According to DFT-HSE06, rhombohedral W2GaCuO6 in R3, #146 (+1.6% (0001) biaxial strain) has a volume of 11 Å³ per atom.

According to DFT (LDA), tetragonal SnTi in I4/mmm, #139 has a volume of 20 Å³ per atom.

At the PET-OMat-S (machine-learned potential) level, monoclinic PdCuBa4O6 in C2/m, #12 shows a volume of 18 Å³ per atom.

At the DFT-PBEsol level, BaTaBiO6 in P312 shows a volume of 16 Å³ per atom.

At the DFT (LDA) level, orthorhombic gallium vanadate in Cmcm, #63 shows a volume of 11 Å³ per atom.

According to PET-OMAD-S (machine-learned potential), tetragonal CSi7 in P-4m2, #115 has a volume of 17 Å³ per atom.

According to DFT-HSE06, NbRh2Cu in P4/mmm has a volume of 14 Å³ per atom.

At the HSE06+D3(BJ) level, PtNO2F6 in Cmmm (at 2 GPa) shows a volume of 12 Å³ per atom.

According to DFT-r2SCAN, orthorhombic Al3InP3As in Pmm2, #25 (1.5 GPa) has a volume of 22 Å³ per atom.

According to DFT-PBEsol, rhombohedral NiTaSi4 in R-3m, #166 has a volume of 15 Å³ per atom.

At the HISS level, orthorhombic Mo4W3Ta in Pmmm, #47 (-1.5% (100) biaxial strain) shows a volume of 15 Å³ per atom.

At the HSE06+D3(BJ) level, Cu2Bi2O2SSe in P4mm (-2.4% uniaxial strain along [001]) shows a volume of 16 Å³ per atom.

At the Stillinger-Weber (force field) level, tetragonal ordered Hg0.2Zn0.8S in I-4, #82 (-0.8% (001) biaxial strain) shows a volume of 21 Å³ per atom.

According to HSE06+D3(BJ), GaOCl in Pmmn has a volume of 16 Å³ per atom.

According to SevenNet-0 (machine-learned potential), CuCd in Pnma has a volume of 16 Å³ per atom.

According to DFT-PBEsol, BaSr2CaSe4 in P2/m (-3% uniaxial strain along [100]) has a volume of 30 Å³ per atom.

At the DFT-HSE06 level, tetragonal SnPt2ZrCa in I-4m2, #119 shows a volume of 22 Å³ per atom.

According to DFT-HSE06, Hf3GaN2 in Immm has a volume of 14 Å³ per atom.

According to DFT-HSE06, hexagonal ZrScN in P-6m2, #187 (-0.75% (11-20) biaxial strain) has a volume of 16 Å³ per atom.

At the DFT-r2SCAN level, trigonal TlYGeBr6 in P312, #149 shows a volume of 36 Å³ per atom.

According to rSCAN, Cu2Sn3 in P-3m1 has a volume of 21 Å³ per atom.

At the optB88-vdW level, tetragonal Ga6LaSi in P4/mmm, #123 shows a volume of 21 Å³ per atom.

According to DFT-r2SCAN, monoclinic ZrTiHf2N4 in P2/m, #10 has a volume of 11 Å³ per atom.

At the DFT-r2SCAN level, tetragonal InPd7 in I4/mmm, #139 (+3% [100] uniaxial strain) shows a volume of 15 Å³ per atom.